crystal & case & method & remark & core-level Hf 4f7/2 binding-energy shift (relative to the substrate's own line) [eV] \\
\hline
fluorinated monoclinic HfO2(-111), with 18.3 F per nm² & surface Hf atom (bonded to 3 O and 4 F, and to O of the adsorbate; 2.1 Å below the adsorbate-free surface's top heavy atom) beside intact adsorbed HCOOH, coverage 0.76 per nm² & PBEsol ΔSCF on r²SCAN+rVV10 geometries & its lab check passed, but had no case like this; the surface is metastable, as it has a lower form; a bond of the surface opens; less sure for a transition metal in a compound & 1.02 \\